{"compound": "missing N atom near the interface of an Al2SiO5 film on GaN(0001)", "system": "0.8 Å into the GaN from interface 2, the N face, (000-1), of GaN against Al2SiO5, at a site bonded to 3 Ga + 1 Si", "method": "r²SCAN", "remark": "one site in one model; one charge is only metastable; includes a wider rearrangement of the stack; the same calculation in HSE06 missed its lab check", "Fermi level position above the GaN VBM where the stable charge state changes between +1 and 0 [eV]": 2.80, "Fermi level position above the GaN VBM where the stable charge state changes between +1 and -1 [eV]": 2.77, "Fermi level position above the GaN VBM where the stable charge state changes between 0 and -1 [eV]": 2.73}
{"compound": "missing nitrogen atom with 2 added hydrogen atoms near the GaN(0001)/Al2O3 interface", "system": "6.2 Å into the GaN from interface 2, the N face, (000-1), of GaN against Al2O3", "method": "HSE", "remark": "one site in one model; a metastable level; this method missed its lab check", "Fermi level position above the GaN VBM where the stable charge state changes between +2 and +1 [eV]": 0.00, "Fermi level position above the GaN VBM where the stable charge state changes between 0 and -1 [eV]": 3.04}